Computed values

Task: estimate the r2SCAN+rVV10 result for EtSH adsorbed on bare Nb(110) (coverage 0.81 per nm², intact) (remark: at best metastable, as a reacted form is lower in r2SCAN+rVV10).
Answer: shortest bond from adsorbate S to surface Nb 2.52 Å, largest change in S-C bond length on adsorption 0.027 Å and largest change in S-H bond length on adsorption 0.021 Å